## gas-phase reaction RuCp(dmpd) → Ru(dmpd) + Cp, dmpd: 2,4-dimethylpentadienyl
PBE0-D3(BJ) results
shortest Ru-C distance to the leaving ligand in the reactant: 2.167 Å
longest Ru-C distance to the leaving ligand in the reactant: 2.238 Å
total Wiberg-Mayer bond order to the leaving ligand: 1.51
Bader charge on the leaving ligand in the reactant: -0.29 e
electronic dissociation energy to unrelaxed fragments: 572 kJ/mol